DFT results

compound, theory, remark, harmonic Gibbs free energy of adsorption at 10 Pa and 200 °C [eV], harmonic Gibbs free energy of adsorption at 10 Pa and 300 °C [eV], harmonic Gibbs free energy of adsorption at 10 Pa and 400 °C [eV]
cyclic adsorbate cyclo[CH2CH2CH2CH2CH2] on a Mo(321) slab, rev-vdW-DF2, this method missed its lab check on binding energies, 0.59, 0.84, 1.09
SiI3OCH(CH3)2 adsorbate on (021)-oriented C49 TiSi2 terminated by its Si plane (lattice constants a < c < b), rev-vdW-DF2, this method missed its lab check on binding energies, 0.61, 0.89, 1.17